DFT results

- Ta2Nb5(110) surface [I4/mmm, no. 139], 9.3 Å film: r²SCAN electronic DOS in a window of about ±0.2 eV centered on the Fermi energy 1.306 states/eV per atom
- LaNi2Al5(010) surface [Immm, no. 71], 14.0 Å film: r²SCAN electronic DOS in a window of about ±0.2 eV centered on the Fermi energy 0.390 states/eV per atom
- BaAsF(110) surface [Cmcm, no. 63], 8.5 Å film: optB88-vdW (remark: doubtful) electronic DOS in a window of about ±0.2 eV centered on the Fermi energy 0.349 states/eV per atom
- BaPdSi3 [I4mm, no. 107]: PBEsol electronic DOS in a window of about ±0.2 eV centered on the Fermi energy 0.361 states/eV per atom
- Mg4ScSe5(100) surface [I4/mmm, no. 139], 7.7 Å film: MGGAC electronic DOS in a window of about ±0.2 eV centered on the Fermi energy 0.417 states/eV per atom
- BaNiGa2 [R-3m]: WC electronic DOS in a window of about ±0.2 eV centered on the Fermi energy 0.748 states/eV per atom, average Fermi velocity 4.375 10⁵ m/s
- Ca2LaZn2Ga2 [R-3m]: r2SCAN+D3(BJ) electronic DOS in a window of about ±0.2 eV centered on the Fermi energy 0.442 states/eV per atom
- In4SnTe5 [I4/mmm, no. 139]: r²SCAN electronic DOS in a window of about ±0.2 eV centered on the Fermi energy 0.482 states/eV per atom
- Sc3SiSe(100) surface [P21/m, no. 11], 14.9 Å film: optB86b-vdW electronic DOS in a window of about ±0.2 eV centered on the Fermi energy 1.094 states/eV per atom
- HfNb2Ge, (001) surface slab, about 8 Å thick (on the ordered crystal's own axes), with Zr for the outermost Nb: vdW-DF-C09 electronic DOS in a window of about ±0.2 eV centered on the Fermi energy 0.966 states/eV per atom
- Sr4RhAg2(110) surface [C2/m, no. 12], 4.4 Å film: HSE06 electronic DOS in a window of about ±0.2 eV centered on the Fermi energy 0.412 states/eV per atom
- Ca3PdCu [P21/m, no. 11]: r²SCAN electronic DOS in a window of about ±0.2 eV centered on the Fermi energy 0.447 states/eV per atom
- Cu2HgGeSe2Te2 [Fmm2]: r2SCAN+SOC electronic DOS in a window of about ±0.2 eV centered on the Fermi energy 0.057 states/eV per atom
- Sc3Ru2Ni [P4/mmm]: vdW-DF-cx (remark: doubtful) electronic DOS in a window of about ±0.2 eV centered on the Fermi energy 0.403 states/eV per atom
- La3Pt2NiZnSn2 [Amm2]: HSE06 (remark: doubtful: the average over energy may be far from the value at the Fermi level itself, and can even change the other way) electronic DOS in a window of about ±0.2 eV centered on the Fermi energy 0.470 states/eV per atom
- V2MoAu(110) surface [P4/mmm, no. 123], 4.4 Å film: HSE06 electronic DOS in a window of about ±0.2 eV centered on the Fermi energy 0.653 states/eV per atom